a learned potential, on a structure that the potential relaxed and DFT didn't predicts that CsSc15C10 in Im-3m has a mean atomic volume of the structure optimised with a machine-learned potential and not with DFT of 16.43 Å3/atom, a ΔEf with both energy and relaxation from an ML potential instead of DFT of -0.463 eV atom⁻¹ and an energy relative to competing phases from a machine-learning potential, on a geometry optimized with the potential but not with DFT of 135 meV atom⁻¹. a learned potential, on a structure that the potential relaxed and DFT didn't predicts that hexagonal SnSc8Te7 in P-6m2 has a mean atomic volume of the structure optimised with a machine-learned potential and not with DFT of 25.17 Å3/atom, a ΔEf with both energy and relaxation from an ML potential instead of DFT of -1.249 eV atom⁻¹ and an energy relative to competing phases from a machine-learning potential, on a geometry optimized with the potential but not with DFT of 14 meV atom⁻¹. a learned potential, on a structure that the potential relaxed and DFT didn't predicts that trigonal YTe3 in P31m has a mean atomic volume of the structure optimised with a machine-learned potential and not with DFT of 33.38 Å3/atom, a ΔEf with both energy and relaxation from an ML potential instead of DFT of -0.888 eV atom⁻¹ and an energy relative to competing phases from a machine-learning potential, on a geometry optimized with the potential but not with DFT of 203 meV atom⁻¹. a learned potential, on a structure that the potential relaxed and DFT didn't predicts that Ni4Si7B in P-43m has a mean atomic volume of the structure optimised with a machine-learned potential and not with DFT of 12.35 Å3/atom, a ΔEf with both energy and relaxation from an ML potential instead of DFT of -0.191 eV atom⁻¹ and an energy relative to competing phases from a machine-learning potential, on a geometry optimized with the potential but not with DFT of 132 meV atom⁻¹. a learned potential, on a structure that the potential relaxed and DFT didn't predicts that Ni5Be4Si2 in Immm has a mean atomic volume of the structure optimised with a machine-learned potential and not with DFT of 9.87 Å3/atom, a ΔEf with both energy and relaxation from an ML potential instead of DFT of -0.432 eV atom⁻¹ and an energy relative to competing phases from a machine-learning potential, on a geometry optimized with the potential but not with DFT of 39 meV atom⁻¹. a learned potential, on a structure that the potential relaxed and DFT didn't gives tetragonal ZnBe2Ir2 in P4/mbm a mean atomic volume of the structure optimised with a machine-learned potential and not with DFT of 11.19 Å3/atom, a ΔEf with both energy and relaxation from an ML potential instead of DFT of -0.467 eV atom⁻¹ and an energy relative to competing phases from a machine-learning potential, on a geometry optimized with the potential but not with DFT of 38 meV atom⁻¹. a learned potential, on a structure that the potential relaxed and DFT didn't gives hexagonal Au2Mg in P-62m a mean atomic volume of the structure optimised with a machine-learned potential and not with DFT of 16.67 Å3/atom, a ΔEf with both energy and relaxation from an ML potential instead of DFT of -0.348 eV atom⁻¹ and an energy relative to competing phases from a machine-learning potential, on a geometry optimized with the potential but not with DFT of 78 meV atom⁻¹. a learned potential, on a structure that the potential relaxed and DFT didn't gives trigonal BeSrLiBO4 in P31c a mean atomic volume of the structure optimised with a machine-learned potential and not with DFT of 10.16 Å3/atom, a ΔEf with both energy and relaxation from an ML potential instead of DFT of -2.898 eV atom⁻¹ and an energy relative to competing phases from a machine-learning potential, on a geometry optimized with the potential but not with DFT of 117 meV atom⁻¹. a learned potential, on a structure that the potential relaxed and DFT didn't gives tetragonal AlPtBaKTe4 in I4/mcm a mean atomic volume of the structure optimised with a machine-learned potential and not with DFT of 30.64 Å3/atom, a ΔEf with both energy and relaxation from an ML potential instead of DFT of -1.010 eV atom⁻¹ and an energy relative to competing phases from a machine-learning potential, on a geometry optimized with the potential but not with DFT of 114 meV atom⁻¹. a learned potential, on a structure that the potential relaxed and DFT didn't predicts that trigonal Ti3In20N24 in P31m has a mean atomic volume of the structure optimised with a machine-learned potential and not with DFT of 15.17 Å3/atom, a ΔEf with both energy and relaxation from an ML potential instead of DFT of -0.172 eV atom⁻¹ and an energy relative to competing phases from a machine-learning potential, on a geometry optimized with the potential but not with DFT of 90 meV atom⁻¹. a learned potential, on a structure that the potential relaxed and DFT didn't gives cubic Ca2C3 in Pa-3 a mean atomic volume of the structure optimised with a machine-learned potential and not with DFT of 16.48 Å3/atom, a ΔEf with both energy and relaxation from an ML potential instead of DFT of -0.191 eV atom⁻¹ and an energy relative to competing phases from a machine-learning potential, on a geometry optimized with the potential but not with DFT of 47 meV atom⁻¹. a learned potential, on a structure that the potential relaxed and DFT didn't predicts that trigonal Au5NiTa3Ti12C12 in P31m has a mean atomic volume of the structure optimised with a machine-learned potential and not with DFT of 12.07 Å3/atom, a ΔEf with both energy and relaxation from an ML potential instead of DFT of -0.733 eV atom⁻¹ and an energy relative to competing phases from a machine-learning potential, on a geometry optimized with the potential but not with DFT of 64 meV atom⁻¹.